Calculated properties

1. zinc-blende boron nitride, sodium substitutional on boron, charge state -2: r2SCAN d(Na–N) for the 4 closest N atoms 1.89 Å, Na–N stretching force constant for the 4 nearest N neighbors 18.4 eV/Å²
2. beta-Si3N4 (P63/m), Na on Si's site, charge -3: HSE06 (remark: its small supercell probably lowers the symmetry) d(Na–N) for the 2 closest N atoms 2.05 Å, Na–N stretching force constant for the 2 nearest N neighbors 8.6 eV/Å², distance from Na to each of its 3rd to 4th closest N neighbors 2.07 Å, radial force constant per pair for the 3rd to 4th shortest Na–N distances 7.8 eV/Å²